First-principles data

SrCaIr₄Ge₄ (space group Cmmm, orthorhombic), +1% biaxial strain in the (001) plane
functional: r²SCAN
a-axis length: 5.969 angstrom
unit-cell edge length b: 10.66 angstrom
cell parameter along the c axis: 5.885 angstrom
ρ_calc: 10.52 g/cm³
average nearest-neighbor distance: 2.618 angstrom
minimum first-shell distance around Ge: 2.460 angstrom

half-Heusler MnCoTe
functional: r²SCAN
a-axis length: 5.845 angstrom
ρ_calc: 8.030 g/cm³
average nearest-neighbor distance: 2.531 angstrom
minimum first-shell distance around Mn: 2.531 angstrom
distance from manganese to the furthest atom in its first coordination sphere: 2.531 angstrom